Computed values

Compound; System; Theory; Remark; Result
unsupported (101) nanosheet comprising 5 cationic layers of orthorhombic Pca21-Hf0.5Zr0.5O2; Ps along c, interleaved Hf and Zr atomic layers, nothing adsorbed; r2SCAN+rVV10; "not checked against measurements; includes the effect of the field from its faces' net charge; it may have no barrier to the lower form; only metastable"; "slab energy in excess of the bulk crystal divided by the total area of both surfaces 2.115 J m⁻²; relative energy with the bulk monoclinic (P21/c) phase set to zero 1010.1 meV per cation; energy relative to the most stable structure found for this film 25 meV per cation"
unsupported (011) nanosheet comprising 8 cationic layers of orthorhombic Pca21-ZrO2; P ∥ c, 5 H2O(ads) per face, 38 Å² cell; one-shot HSE06 on r2SCAN+rVV10 orbitals and geometries; "not checked against measurements; includes the effect of the field from its faces' net charge"; "surface excess energy per unit area relative to the parent crystal and gaseous H2O at 0 K, averaged over both sides -0.435 J m⁻²; energy with respect to the bulk monoclinic (P21/c) phase and isolated H2O at 0 K -66.2 meV per cation"
a free-standing (100) film of 2 cation layers cut from polar orthorhombic (Pca21) HfO2; polar axis c, in-plane lattice relaxed, with areas as cut, bare; LDA on r2SCAN+rVV10 geometries; "not checked against measurements; the film left that phase as it relaxed, and what it became depends on the search"; "slab energy in excess of the bulk crystal divided by the total area of both surfaces 1.069 J m⁻²; relative energy with the bulk monoclinic (P21/c) phase set to zero 891.4 meV per cation; magnitude of the vacuum potential step across the slab 0.00 eV"